{"formula": "OH-terminated m-ZrO2(-111) (4.5 bridging OH nm⁻²)", "case": "surface Zr atom (bonded to 6 O, and to Cl of the adsorbate; 1.5 Å below the adsorbate-free surface's top heavy atom) beside intact adsorbed SiH2Cl2, coverage 0.75 per nm²", "xc": "HSE06 ΔSCF on r²SCAN+rVV10 geometries", "remark": "its lab check passed, but had no case like this; its calibration, in a metal, may not carry over; at best metastable, as a reacted form is lower; a bond of the surface opens; less sure for a transition metal in a compound", "Zr 3d5/2 core ionization energy (relative to the vacuum level of the surface with no adsorbate, calibrated using one experimental peak) [eV]": 186.26}